First-principles data

| formula | space group | theory | EPC constant λ calculated with r2SCAN |
|---|---|---|---|
| orthorhombic Ra-Pt-Ag compound Ra2Pt2Ag | Immm, No. 71 | linear response in r²SCAN | 0.31 |
| SmAgBi2 | P4/nmm | linear response in r²SCAN | 0.39 |
| cubic Ru-Be-Al compound RuBe4Al | F-43m, No. 216 | linear response in r²SCAN | 0.39 |
| orthorhombic Ba-Pt-Au compound Ba2Pt2Au | Immm, No. 71 | linear response in r²SCAN | 0.38 |
| MgTiB4 | P6/mmm | linear response in r²SCAN | 0.34 |
| rhombohedral hafnium beryllium carbide (Hf3Be4C5) | R-3m, No. 166 | linear response in r²SCAN | 0.20 |
| orthorhombic praseodymium thulium lead germanide (Pr4TmPb3Ge) | Cmc21, No. 36 | linear response in r²SCAN | 0.41 |
| tetragonal holmium antimonide (Ho4Sb3) | I4/mmm, No. 139 | linear response in r²SCAN | 0.41 |
| rhombohedral B4N5ScTi6 | R3m, No. 160 | linear response in r²SCAN | 0.49 |
| tetragonal Zr-Nb-In compound Zr2Nb3In | P4/mmm, No. 123 | linear response in r²SCAN | 1.20 |
| tetragonal Hf-Nb-In compound Hf2Nb2In | P4/nmm, No. 129 | linear response in r²SCAN | 1.04 |
| orthorhombic Li-La-Mg compound LiLaMg2 | Cmcm, No. 63 | linear response in r²SCAN | 0.47 |